Q: What does r2SCAN give for the P-Ga pair (P_N–Ga_i) in gallium nitride (charge +1, C1 symmetry)?
A: The average distance between the defect P atom and 5 neighboring Ga atoms is 2.277 Å and the net integrated spin magnetization is 0 Bohr magnetons.